First-principles data

With r2SCAN, we obtain for the 11 O atoms (those within 4 Å of the defect) at an O vacancy holding one H (charge -1; as H on metal; the missing O was bonded to 1 In, 1 Ga and 1 Zn; nearest metals Zn at 1.8 Å, In at 2.4 Å, Ga at 2.8 Å, In at 2.9 Å and Zn at 3.0 Å) in amorphous InGaZnO4 with a low mass density of 5.53 g cm⁻³ (remark: not checked against measurements; a learned potential made the glass; metals trap two of the electrons, and in HSE06 such forms are almost never as stable as charge +1; includes a lasting rearrangement of the glass; without the cell's charged background, about 0.2 eV higher per unit of positive charge) an initial-state contribution to the mean oxygen 1s binding-energy shift from the same atoms in the absence of the defect of -0.01 eV.